Q: What does r2SCAN give for La3Ni7Ga4 [C2/m]?
A: The mean Bader basin volume (La) is 20.4 Å³, the mean Bader basin volume (Ni) is 15.1 Å³ and the mean Bader basin volume (Ga) is 16.7 Å³.